Simulation summary

dissociation of adsorbed CH₃CH(CH₃)OH into adsorbed CH₃CH(CH₃)O and H on Ru(0001) with 1.9 preadsorbed Cp ligands per nm², 1.59 nm² cell; harmonic transition-state theory on r²SCAN+rVV10//rev-vdW-DF2 (remark: the same calculation in rev-vdW-DF2 missed its lab check on clean surfaces' barriers; any barrier to entering the layer is left out; may be too fast, as any rise to the separated fragments isn't counted); log10 of the reactive sticking coefficient at 300 °C, neglecting site blocking by the layer: -0.3
A-type La₂O₃, O-site vacancy adjacent to a F dopant on an O site, charge -1, spin 1, on the O site with 6 La at a mean 2.73 Å and the O site with 4 La at a mean 2.39 Å, about Cs symmetry, nucleus: La with 6 O at 2.41 to 3.04 Å, with the most spin; DD-PBE0 on HSE06 geometries (remark: hardly checked against measurements for such a metal; the orbital term is left out, and may be large; the isotropic part lacks core polarization); isotropic part of the ¹³⁹La hyperfine tensor: 144 MHz; anisotropic ¹³⁹La hyperfine coupling constant b (A∥ = a + 2b): 6.62 MHz